{"formula": "CrTiMoO6", "sg": "P42nm", "xc": "r2SCAN+U and HSE06", "frequency of the strongest IR mode [cm⁻¹]": 237, "intensity of the strongest infrared line [km/mol]": 5019, "total integrated IR intensity [km/mol]": 17188, "max. polar LO freq. [cm⁻¹]": 809}
{"formula": "SrAuBi2", "sg": "Cmcm", "xc": "r2SCAN+rVV10", "heat of formation [eV per atom]": -0.53}